DFT results

| Formula | Case | Method | Remark | log10 of the reactive sticking probability at 300 °C |
|---|---|---|---|---|
| bond-breaking step MoF5* → MoF4* + F* on boron-precovered molybdenum (110), 23.2 B nm⁻² | 1.12 nm² cell | harmonic transition-state theory on rev-vdW-DF2 | this method missed its lab check on clean surfaces' barriers; the saddle has no imaginary mode on a rigid slab | 0.0 |